Simulation summary

[r2SCAN] Co substituting for Rh at the Σ3 (111)[1-10] symmetric tilt grain boundary in CsCl-type RhAl, substituting on the most open Rh site, one solute atom per 0.61 nm² (remark: not checked against measurements): bulk-to-segregation-site energy difference for the solute, substitutional in bulk RhAl as reference (negative = exothermic segregation) = 0.51 eV